Calculated properties

| Crystal | Symmetry | System | Method | Remark | Result |
|---|---|---|---|---|---|
| Si2CGe | Cm | neutral Ge-on-Si antisite (site 8 of 8), 48-atom cell | r2SCAN | - | average outward movement of the atoms coordinating the defect site 0.090 angstrom; displacement d_max of the most displaced host atom 0.092 angstrom |
| VCr3 | Cmcm | (001) surface, 8.1 Å film | LDA | - | vacuum work function 5.0 eV |
| HgLi2HF6 | C2/m | neutral point defect Li_i, 30 atoms per supercell, pure elements as reference | PBEsol | - | formation energy E_f -4.6 eV |
| Ag2LaMg(10-10) slab | P63/mmc | 8.3 Å thick | r2SCAN | - | vacuum work function 3.1 eV |
| YScAgCu | P4mm | - | PBEsol | - | average DOS within approximately ±0.2 eV of the Fermi level 0.720 states/eV per atom; Fermi velocity averaged over the Fermi surface 3.807 10⁵ m/s |
| SnLa2SrO6 | R-3 | point defect K_Sr, 1/4 substitution | r2SCAN | - | substitution energy E_sub 5.0 eV |
| InAg2Sr2(0 1 0) slab | C2/c | 12.2 Å thick | PBEsol | - | vacuum work function 3.0 eV |
| Zn2PdNb | - | thin film exposing the (110) face, film thickness ~8 Å, plane indexed on the ordered lattice, W replacing the outermost Nb atoms | r2SCAN | - | vacuum work function 4.5 eV |
| RuNi4 | Immm | - | SevenNet-0 (machine-learned potential) | - | lowest zone-center optical phonon frequency (negative if imaginary) 92.03 1/cm |
| Au2Ca | Imma | neutral point defect V_Au, 24 atoms per supercell | HSE06 | - | average DOS within approximately ±0.4 eV of the Fermi level 0.289 states/eV per atom |
| Pd2RhV2(1 1 0) slab | I4/mmm | 7.6 Å thick | PBEsol | - | calculated E_gap 0.0 eV |
| CdZn3Ca8Si4 | Pm-3m | - | optB88-vdW | - | calculated E_gap 0.0 eV |
| calcium diiodide | R-3m | two-dimensional structure, thickness 1 layer | r²SCAN+D3(BJ) | - | calculated min. direct gap 4.939 eV |
| Co3Ru3WTi | P-4m2 | point defect Hf_Ti, 1/4 substitution | HSE06 | - | substitution energy E_sub 0.2 eV |
| CaGe3S4 | Pm | - | LDA | - | ν (Hill average) 0.238 |
| Al3PtFe2(1 1 0) slab | P4/mmm | 8.2 Å thick | r2SCAN | doubtful: it includes the strain energy of another functional's geometry | E_surf 1.6 J/m^2 |